First-principles data

Calculations on the copper scandium telluride CuScTe$_{2}$ (space group I$\bar{4}$2d, #122) with HSE06+D3 yield a static dielectric constant ε$_{0}$ of 9.6.
With r2SCAN+rVV10, with PBEsol's ε∞, we obtain for LaO(O$_{2}$) (space group Cmcm, #63) a static dielectric constant ε$_{0}$ of 21.3.